{"formula": "inner-sphere complex formation in water ([Mo(H₂O)₆]³⁺ + Cl⁻ ⇌ [MoCl(H₂O)₅]²⁺ + H₂O)", "xc": "ωB97M-V/C-PCM//B3LYP-D4 with no outer waters", "remark": "the same calculation in ωB97M-V/SMD missed its lab check", "log10 of the binding constant at 25 °C": 12.7}
{"formula": "a-SiC:H with 42 at.% H (modeled as Si₄₀C₄₄H₆₀)", "case": "one N2 molecule, closest guest–host pair N···H at 2.11 Å, in one cell's bottleneck centred 1.39 Å from the nearest atom of the glass without the guest", "xc": "rev-vdW-DF2 on r2SCAN+rVV10 geometries", "remark": "not checked against measurements; the glass is a bond-switching model", "barrier to permeation (highest point of the easiest path through the glass, relative to the free gas) [eV]": 1.19, "barrier to diffusion (highest point of the easiest path through the glass, relative to the lowest site) [eV]": 1.34}